Simulation summary

Crystal, Space group, Functional, N(E) within ~0.4 eV of E_F [states/eV per atom]
ordered Si₀.₅Ge₀.₃₇₅Sn₀.₁₂₅, P3m1, AM05, 0.082